DFT results

rhombohedral molybdenum disulphide, Bi on the S site, substitutional site 3a, coordination number 3 with Mo ligands, mean bond length at the site 2.40 Å / r2SCAN+rVV10 / unpaired-electron count n_unp at a net charge of 0 1 / unpaired-electron count n_unp at a net charge of -1 0.0 / Bi site-projected magnetic moment inside the PAW augmentation sphere, defect charge 0 0.17 μB
ordered In0.5Al0.5P [P-4m2], Ta on the Al site / DFT-r2SCAN (remark: the spin is unsure) / unpaired-electron count n_unp at a net charge of +2 0.0 / unpaired-electron count n_unp at a net charge of +1 1 / unpaired-electron count n_unp at a net charge of 0 2 / Ta site-projected magnetic moment inside the PAW augmentation sphere, defect charge +1 0.61 μB / Ta site-projected magnetic moment inside the PAW augmentation sphere, defect charge 0 1.11 μB
indium gallium zinc oxide [R3m], Ba on the In site / DFT-r2SCAN / unpaired-electron count n_unp at a net charge of +1 0.0
PZO [Pbam], vanadium on the Pb site, Wyckoff position 4h, coordinated by 8 O at 2.73 Å on average / DFT-r2SCAN / unpaired-electron count n_unp at a net charge of +3 0.0 / unpaired-electron count n_unp at a net charge of +2 1 / unpaired-electron count n_unp at a net charge of +1 2 / unpaired-electron count n_unp at a net charge of 0 3 / unpaired-electron count n_unp at a net charge of -2 3 / V site-projected magnetic moment inside the PAW augmentation sphere, defect charge +2 0.95 μB